DFT results

Calculations on C on S's site beside C on S's site in the same plane in free-standing monolayer 2H-MoS2 with HSE06 (remark: not checked against measurements) yield a formation energy when neutral (from graphite and α-S) of 7.94 eV.
With rev-vdW-DF2, we obtain for substitutional V at the W site in freestanding monolayer 2H-WS$_2$ under 2% biaxial tensile strain (remark: a lower bound, as the guest's own compounds aren't counted; not checked against measurements) an energy of formation when neutral, tungsten-rich, taking vanadium from its bcc crystal of -0.05 eV and an energy of formation when neutral, sulfur-rich, taking vanadium from its bcc crystal of -2.50 eV.
With rev-vdW-DF2, we obtain for Se-site Ag in free-standing 2H-WSe$_2$ single layer (remark: not checked against measurements) a formation energy when neutral (from fcc Ag and solid Se) of 3.34 eV.